Computed values

According to r²SCAN, InTi2C in R-3m has an unscreened plasma energy of the conduction electrons of 3.67 eV, a lowest unscreened intraband plasma energy over electric-field directions of 2.14 eV, a position of the lowest plasmon resonance of 15.10 eV, a solar absorptance α_s (opaque) of 47 %, a luminous transmittance T_lum for a 10 nm thin film of 21 % and a width of the photon-energy range with hyperbolic dispersion of 0.00 eV.

At the r²SCAN level, MoTi3C4 in I4/mmm shows an average Ti Bader charge of 1.78 e, an average Mo Bader charge of 1.58 e and an average C Bader charge of -1.73 e.

According to r2SCAN+U, PuLi2Cs2O4 in C2/m has a magnetic moment of 0.00 μB/atom.

According to r²SCAN, Zr3C2 in R-3m has a nearest-neighbour Zr–C distance of 2.26 Å.

According to r²SCAN, calcium indate in Pnma has a conduction-band density-of-states effective mass of 0.28 mₑ, a N_c at 300 K of 3.8e+18 cm⁻³, an energy of the next conduction band above the lowest one of 1.61 eV, a m_h* of 4.5 mₑ, a hole density-of-states effective mass of 14 mₑ and a N_V (300 K) of 1.3e+21 cm⁻³.

At the r2SCAN+rVV10 shifted to the HSE06 gap level, GaFeCs2S4 in C2 shows a refractive index for 589 nm light polarised parallel to the b-axis of 2.04, an index of refraction for 589 nm light polarized perpendicular to the bc-plane of 2.04 and an index of refraction for c-polarized light (589 nm) of 2.27.

At the r²SCAN level, CaY5Ru4 in P4/mmm shows an interband part of Im ε(ω) at a photon energy of 3 eV of 8.9 and an interband part of Im ε(ω) at a photon energy of 5 eV of 7.3.

At the r²SCAN level, Li2Pd5Sn in I4/mmm shows an average Li Bader charge of 0.86 e, an average Pd Bader charge of -0.48 e and an average Sn Bader charge of 0.67 e.

At the r2SCAN+U+rVV10 level, SnMnF4 in C2 shows a volume per atom of 15.0 Å3/atom.

According to r²SCAN, Pt6CoV2 in Fmmm has a volume per atom of 14.4 Å3/atom.

According to r²SCAN, YLa2Si2 in P4/mbm has an interband part of Im ε(ω) at a photon energy of 3 eV of 13 and an interband part of Im ε(ω) at a photon energy of 5 eV of 9.5.

According to r²SCAN, Al9Rh4Sc11 in Cmmm has an average Sc Bader charge of 1.42 e, an average Rh Bader charge of -2.18 e and an average Al Bader charge of -0.77 e.

According to r²SCAN, Fe5Co in P-3m1 has an average atomic basin volume of iron from Bader analysis of 11.4 Å^3 and an average atomic basin volume of cobalt from Bader analysis of 12.1 Å^3.

According to r²SCAN, Aurivillius-phase strontium bismuth tantalate in Cmc21 has an elastic modulus c44 of 83.4 GPa, an elastic modulus c55 of 60.2 GPa and an elastic modulus c66 of 62.8 GPa.

According to r²SCAN, Pt6FeZr in P4/mmm has a magnetic moment of 0.00 μB/atom.

At the r2SCAN+rVV10 level, Bi2Au4CaBa in R-3m shows an average atomic basin volume of barium from Bader analysis of 25.3 Å^3, an average atomic basin volume of calcium from Bader analysis of 12.5 Å^3, an average atomic basin volume of gold from Bader analysis of 27.0 Å^3 and an average atomic basin volume of bismuth from Bader analysis of 27.0 Å^3.